Calculated properties

Crystal, Symmetry, Case, Theory, Remark, Result
amorphous phase of In-Ga-Zn-O with 2:3:1 cation stoichiometry, -, "O atom (neighbours Ga at 1.90 Å (which has 5 O), In at 2.16 Å (5 O), In at 2.17 Å (6 O); 3.92 Å from the defect) at an O vacancy (charge 0; the missing O was bonded to 1 In and 2 Ga; nearest metals Ga at 1.4 Å, Ga at 1.7 Å, In at 2.3 Å, Ga at 3.5 Å and Zn at 3.6 Å)", HSE06 ΔSCF on r2SCAN geometries, not checked against measurements; a learned potential made the glass, O 1s BE shift vs. mean O BE of the defect-free film -0.41 eV
"TiO2 (anatase, (101) surface, no adsorbates)", -, "ordered monolayer of the alcohol C12H26O (R-OH → RO* + H*, R = dodecyl, H* on a surface anion), molecular coverage 2.58 nm⁻², 1 per periodic cell", optB88-vdW on rev-vdW-DF2 geometries, "this kind of calculation missed its lab check; such changes were mostly too negative; protons moved, so the layer isn't quite the equation's product", coating-induced work function change Δφ from the vacuum level shift under flat-band conditions -1.37 eV
organosilicate glass (SiCOH) with one methyl group to each Si (modelled as Si22C22O33H66), -, "one Ar atom, at one cell's lowest site, centred 2.39 Å from the nearest atom of the undisturbed glass, closest contact Ar to H 2.73 Å, at rest", r2SCAN+rVV10, the glass is a bond-switching model, "guest harm. vib. freq. (highest, glass fixed) 80 cm⁻¹; rigid-host harmonic frequency ω of guest mode 2 (in descending order of frequency) 70 cm⁻¹; 3rd highest guest harmonic frequency in the frozen-host approximation 60 cm⁻¹"
Si(100)-(2×1):F with one F per dimer atom, -, "etch step (*Si)2(*SiF)SiF + F2(g) → (*Si)(*SiF)SiF2 + *SiF (F2 breaking the Si-Si back bond; doped with As; As in place of a subsurface Si, two bonds from the site), cell area 1.18 nm²", HSE06-D3(BJ)//r2SCAN+rVV10, "a state is metallic, and so sensitive to the k-mesh; its electronic state is in doubt; its k-points omit Γ, so the gap may be too wide", "theoretical HOMO–LUMO gap of the thin slab before the step, including surface states 0.00 eV"
amorphous In-Ga-Zn oxide (In:Ga:Zn = 5:1:3), -, "O atom (neighbours In at 2.10 Å (which has 5 O), In at 2.11 Å (6 O), In at 2.15 Å (6 O)), defect-free, quenched sample 1", LAK ΔSCF on r2SCAN geometries, not checked against measurements; a learned potential made the glass, O 1s BE shift vs. mean O BE of the defect-free film -0.60 eV
GaInZnO4, R3m, "boron-on-indium substitution (B_In), ordered structure, neutral defect, B relaxed off-site, resembling an interstitial–vacancy pair", HSE06, its small supercell probably lowers the symmetry, interatomic distance from B to each of its 3 nearest O among the neighbours of B and of its original site 1.42 Å; B–O bond-stretching force constant k (3 closest O among the neighbours of B and of its original site) 16.2 eV/Å²; boron–oxygen separation for the 4th to 6th nearest O atoms in the combined coordination environment of B and its original site 3.02 Å; radial force constant for the 4th to 6th shortest B–O contacts (counting O atoms neighbouring B or its unrelaxed site) -0.9 eV/Å²
GaN, F-43m, extrinsic-type stacking fault on the (111) plane, PBEsol on r2SCAN geometries, -, "potential energy offset for electrons across the fault, cation-face side minus anion-face side 0.164 eV"
gas-phase reaction Ge(NEtMe)2 → GeH(NEtMe) + MeN=CHMe, -, -, ωB97M(2)//PBE0-D3(BJ), not checked against measurements, "HTS − H_reactants at 298 K, single step 156.0 kJ/mol"
4H-SiC, P63mc, "F on C's site, on the quasi-cubic site of C, net spin 0 μB at charge +1 and 1 μB at charge 0", HSE06, -, (0/+) CTL above the VBM 2.87 eV; (0/+) CTL below the CBM 0.27 eV
a free-standing (001) film of 5 cation layers cut from polar orthorhombic (Pca21) Hf0.5Zr0.5O2, -, "polar axis c, Hf and Zr in alternate planes, bare, faces named by its polarization as cut", r2SCAN on r2SCAN+rVV10 geometries, not checked against measurements, "polymorph energy of the bulk from which the slab was cut, measured from the monoclinic (P21/c) bulk 55.3 meV per cation"
the gas-phase oxidative addition RhCp(CO) + H2O → RhHCp(OH)(CO), -, -, ωB97M-V//ωB97X-D3(BJ), this method missed its lab check on activation energies, "ΔH‡ (298 K, singlet path, vs. separated reactants) 19.4 kJ/mol"
CaF + F⁻ channel of DEA to gaseous CaF2, -, -, CCSD(T)//ωB97X-D3(BJ), not checked against measurements, thermodynamic threshold energy at 0 K 2.72 eV
Mo at the Σ11 (113)[1-10] symmetric tilt grain boundary in fcc Cu, -, "substituting for Cu, 4.72 solute atoms per nm²", GGA-PBEsol, the functionals differ on the solute's moment, μ(Mo solute) 0.00 Bohr magnetons
reaction BBB* → B2* + B* on CsCl-type RuSi(110), -, -, non-spin-polarized r2SCAN+rVV10//rev-vdW-DF2, the same calculation in rev-vdW-DF2 missed its lab check; these minima needn't be the lowest, "Ea (forward, from the last local minimum before the TS) 0.241 eV; reverse Ea from the product-side minimum next to the TS 0.347 eV"
aqueous [GeF3(OH)2]⁻, -, "trigonal bipyramidal, singlet", B3LYP-D4/C-PCM with no outer waters, -, length of the O–H bond to the most positive H atom 0.971 Å; zero-point energy (ZPE) 89.1 kJ/mol; number of atoms coordinated to Ge 5
amorphous HfO2 with 6.7 OH per nm², -, "reaction O-H* + MoCl5 → O-MoCl4* + HCl at a full inhibitor layer of butanethiol (bound by BuSH + OH* → C4H9S* + H2O; 3.3 per nm²), less one molecule per cell,, 1.19 nm² cell, gas at 10 Pa", transition-state theory on HSE06-D3(BJ)//r2SCAN+rVV10, not checked against measurements; one patch of a glass that a learned potential made; with estimated vibrations, "log10(r_net / s⁻¹) per site at 250 °C, competing reactions neglected 4.1; log10(r_net / s⁻¹) per site at 400 °C, competing reactions neglected 4.1; log10(r_net / s⁻¹) per site at 550 °C, competing reactions neglected 4.0"